- HfSnS4 (space group I212121): r2SCAN formation energy per atom -0.99 eV/atom